First-principles data

Within PET-OMAD-S (machine-learned potential), the (100) surface of LaSbTe in P4/nmm (4.4 Å film) is found to have a surface energy per unit area of 0.51 J/m^2.
Within DFT-LDA, a (010)-oriented surface of HfTa3 in Cmmm (film thickness 7.1 Å) (remark: doubtful: it includes the strain energy of another functional's geometry) is found to have a surface energy per unit area of 2.36 J/m^2.
Within CHGNet 0.3.0 (machine-learned potential), a (100)-oriented surface of BaFe2P2O8 in P-1 (film thickness 12.1 Å) (remark: doubtful) is found to have a surface energy per unit area of 0.29 J/m^2.
Within DFT (PBE), a (010)-oriented surface of Ti2AlSi3 in Amm2 (film thickness 3.6 Å) (remark: doubtful: it includes the strain energy of another functional's geometry) is found to have a surface energy per unit area of 2.01 J/m^2.
A (100)-oriented surface of HfTiO4 in P21 (film thickness 4.9 Å) was studied in DFT (PBEsol), where its surface energy per unit area equals 1.32 J/m^2.
A (11-20)-oriented surface of Pb4SnS5 in R-3m (film thickness 6.3 Å) was studied in DFT (PBE), where its surface energy per unit area equals 0.47 J/m^2.
The (100) surface of ZrGe in Pnma (14.2 Å film) was studied in DFT (PBE), where its surface energy per unit area equals 2.01 J/m^2.
Within r2SCAN+rVV10, the (0001) surface of Mg3Au in P63/mmc (12.8 Å film) (remark: doubtful: it includes the strain energy of another functional's geometry) is found to have a surface energy per unit area of 1.07 J/m^2.
Within LAK, a (110)-oriented surface of chalcopyrite AgInSe2 (film thickness 8.8 Å) (remark: doubtful: it includes the strain energy of another functional's geometry) is found to have a surface energy per unit area of 0.39 J/m^2.
A (11-20)-oriented surface of α-Ti in P63/mmc (film thickness 7.2 Å) was studied in MACE-MPA-0 (machine-learned potential), where its surface energy per unit area equals 1.85 J/m^2. Experiment gives Ti (P63/mmc) a mean surface energy of 1.7 J/m².
A (010)-oriented surface of MgZn3O4 in Cm (film thickness 4.9 Å) was studied in RPBE (remark: doubtful: it includes the strain energy of another functional's geometry), where its surface energy per unit area equals 1.15 J/m^2.
Within DFT (PBEsol), the (11-20) surface of GaBP2 in P3m1 (5.2 Å film) is found to have a surface energy per unit area of 0.79 J/m^2.
Within DFT-LDA, a (110)-oriented surface of WCrN2 in I4mm (film thickness 5.9 Å) (remark: doubtful: it includes the strain energy of another functional's geometry) is found to have a surface energy per unit area of 2.05 J/m^2.
Within PET-OMat-S (machine-learned potential), a (110)-oriented surface of L21 MnNi2Sb (film thickness 4.2 Å) is found to have a surface energy per unit area of 0.95 J/m^2.
A (0001)-oriented surface of trigonal Te in P3121 (film thickness 17.9 Å) was studied in PET-OMat-S (machine-learned potential), where its surface energy per unit area equals 0.38 J/m^2.
A (100)-oriented surface of CaNi2As2 in I4/mmm (film thickness 4.1 Å) was studied in DFT (PBE), where its surface energy per unit area equals 0.76 J/m^2.